hydroxylated wurtzite ZnO(0001), with 5.6 bridging OH per nm², surface Zn atom (bonded to 4 O; 1.3 Å below the adsorbate-free surface's top heavy atom; one of 4 alike) beside intact adsorbed SiF4, coverage 0.92 per nm²
functional: r2SCAN ΔSCF on r2SCAN+rVV10 geometries
remark: its lab check passed, but had no case like this; the slab has an unscreened polarization field; the slab's own field lowers the top's lines by roughly 0.2 eV against the substrate's; a bond of the surface opens
core-level Zn 2p3/2 binding-energy shift (relative to the substrate's own line): 0.38 eV
initial-state part of the Zn 2p3/2 shift (relative to the substrate's own line): 0.18 eV